Computed values

The band of the bend of OH bonded to Si (2 modes per cell) at the reacting site after the step O-MoCl4* + H2O → O-MoCl3(OH)* + HCl (earlier: MoCl5 binds at O-H and loses Cl as HCl) on (101) surface of α-cristobalite SiO₂ with 4.9 Q³ silanols/nm² (1.6 nm² cell) was studied in DFT (PBEsol) (remark: such values missed their lab check in r2SCAN+rVV10; the product may have lower forms), where its intensity-weighted harmonic frequency ΣI_iω_i/ΣI_i equals 1000 cm⁻¹.
Within rev-vdW-DF2, the band of the symmetric Si-Cl stretch of Cl bonded to Si (mixed with the motion of the slab's own bonds; skeletal bend at Si bonded to three Cl and O; one mode per cell) at the reacting site after the step O-H* + SiCl4 → O-SiCl3* + HCl on hydroxylated α-Al₂O₃(0001) with a bridging OH density of 15.3 nm⁻² (1.4 nm² cell) (remark: such values missed their lab check in r2SCAN+rVV10; the product may have lower forms; less sure, as it couples to atoms that were held) is found to have a harmonic wavenumber of 423 cm⁻¹.
A gain peak (mostly the Si-H stretch of SiH bonded to three Si; the lower in wavenumber of 2 such) in the infrared difference spectrum (after less before, reacting groups only, field normal to the surface, 20 cm-1 line width) of the step N-H* + MoO2Cl2 → N-MoO2Cl* + HCl on Si(100)-(2×1), with one NH2 and one H on each dimer, and every NH2 on the same side of the row (1.2 nm² cell) was studied in r²SCAN+rVV10 (remark: the product may have lower forms), where its harmonic wavenumber equals 2153 cm⁻¹.
gaseous NiHI⁺ (doublet, rearranged, cation of: hydridoiodonickel) was studied in ωB97X-D3(BJ), where its harmonic frequency 1 of 3 (lowest to highest) equals 205 cm⁻¹, its harmonic frequency 2 of 3 (lowest to highest) equals 462 cm⁻¹ and its harmonic frequency 3 of 3 (lowest to highest) equals 2340 cm⁻¹.
Within hybrid DFT (HSE06), a Cl–H defect pair (Cl_{S}–Hᵢ) in molybdenite (molybdenum disulphide) (P6₃/mmc, #194) (2H polytype, at the measured lattice, charge 0, Cs symmetry, local vibrational mode: the highest of 5, mainly a stretch of Mo-H) is found to have a harmonic wavenumber of 2182 cm⁻¹.
A vacancy of Zr next to interstitial H in HfZrO4 (Pc) (polar orthorhombic phase, Hf and Zr in alternate (001) planes, charge -1, C1 symmetry, local vibrational mode: the 3rd highest of 3, mainly a stretch of O-O) was studied in RPBE at r²SCAN's lattice (remark: its lab check passed, but had no case like this), where its harmonic wavenumber equals 821 cm⁻¹.
The band of the in-plane vibration of H bonded to three Ru (the higher in wavenumber of 2 such; one mode per cell) at the reacting site before the step Et* + H* → C2H6 (earlier: C2H6 dissociates at a bond to H) on clean Ru(0001) surface (1.0 nm² cell) was studied in rev-vdW-DF2 (remark: such values missed their lab check in r2SCAN+rVV10), where its harmonic wavenumber equals 873 cm⁻¹.
The band of the bend of SiH bonded to two Ge (mixed with the bend of H bonded to two Si; the lower in wavenumber of 2 such; one mode per cell) at the reacting site after the step H* + H* → H2(g) (with both atoms from the first of two neighbouring top atoms that aren't dimerised (SiH-H and SiH-H); each site atom also has an outer H) on H-covered Ge(001)-2×1, with its top layer of Si (2.6 nm² cell) was studied in rev-vdW-DF2 (remark: the product may have lower forms), where its harmonic wavenumber equals 361 cm⁻¹.
The band of the antisymmetric C-H stretch of CH3 bonded to Si (mixed with the antisymmetric C-H stretch of CH3 bonded to N; 5 modes per cell) at the reacting site after the step O-H* + SiMe2(NMe2)2 → O-SiMe2(NMe2)* + HNMe2 on hydroxylated monoclinic HfO2(-111), with 2.3 terminal OH and 2.3 bridging OH per nm² (1.3 nm² cell) was studied in r²SCAN+rVV10 (remark: such values missed their lab check in r2SCAN+rVV10; the product may have lower forms), where its intensity-weighted harmonic frequency ΣI_iω_i/ΣI_i equals 3085 cm⁻¹, its fundamental frequency in the Morse oscillator model equals 2958 cm⁻¹ and its harmonic frequency with H replaced by D equals 2281 cm⁻¹.
Within HSE06 at r²SCAN's lattice, a Mg-on-Si substitution in 4H-silicon carbide (4H polytype, charge -2, C3v symmetry, local vibrational mode: the highest of 4, mostly of atoms other than the defect's Mg, 2-fold degenerate) (remark: may lie within the host's longitudinal optical band) is found to have a harmonic wavenumber of 975 cm⁻¹.
The band of the twist of NH2 bonded to two Si (mixed with the Mo-N stretch of N bonded to Mo and Si; one mode per cell) at the reacting site before the step N-MoF5* + N2H4 → N-MoF4(NHNH2)* + HF (earlier: MoF6 binds at N-H and loses F as HF; one surface proton had also moved) on β-Si₃N₄(0001) functionalized with NH₂ at 6.0/nm² and NH at 6.0/nm² (1.5 nm² cell) was studied in rev-vdW-DF2 (remark: such values missed their lab check in r2SCAN+rVV10), where its harmonic wavenumber equals 1121 cm⁻¹.
gaseous IrOBr2 (name: dibromooxoiridium) was studied in ωB97X-D3(BJ), where its harmonic frequency 1 of 6 (lowest to highest) equals 74 cm⁻¹, its harmonic frequency 2 of 6 (lowest to highest) equals 115 cm⁻¹, its harmonic frequency 3 of 6 (lowest to highest) equals 188 cm⁻¹, its harmonic frequency 4 of 6 (lowest to highest) equals 278 cm⁻¹, its harmonic frequency 5 of 6 (lowest to highest) equals 316 cm⁻¹ and its harmonic frequency 6 of 6 (lowest to highest) equals 1077 cm⁻¹.